We ran r2SCAN meta-GGA on Ru₃Pt₂Ni (Cm, no. 8) and found that its bulk modulus is 290 GPa.

When Sc8Fe2InGa5 (I4/mmm) is calculated with PET-OMat-S (machine-learned potential), the bulk modulus is 83 GPa.

When Ta4Nb3W3 (Amm2) is calculated with GGA-PBEsol, the bulk modulus is 227 GPa.

We ran PET-OMat-S (machine-learned potential) on HfTiIrAl₈ (I4/mmm, no. 139) and found that its bulk modulus is 117 GPa.

We ran MACE-MPA-0 (machine-learned potential) on Al₅PAsSb₃ (R3m, no. 160) and found that its bulk modulus is 62 GPa.

When ordered AlSb₀.₇₅P₀.₂₅ (P-43m, no. 215) is calculated with r2SCAN meta-GGA, the bulk modulus is 62 GPa.

We ran PET-MAD-S 1.6 (machine-learned potential) on Y₃ScPt₄Ag₄ (Cm, no. 8) and found that its bulk modulus is 105 GPa.

When CaAuMgZnGa (C2, no. 5) is calculated with GGA-PBEsol, the bulk modulus is 58 GPa.